{"formula": "HN(CH₃)₂ adsorbed on the Al/Cu-terminated (101) surface of θ-CuAl₂", "xc": "RPBE//rev-vdW-DF2", "remark": "the same calculation in rev-vdW-DF2 missed its lab check on binding energies", "adsorption free energy in the harmonic approximation at 200 °C and 10 Pa [eV]": 0.81, "adsorption free energy in the harmonic approximation at 300 °C and 10 Pa [eV]": 1.06, "adsorption free energy in the harmonic approximation at 400 °C and 10 Pa [eV]": 1.30}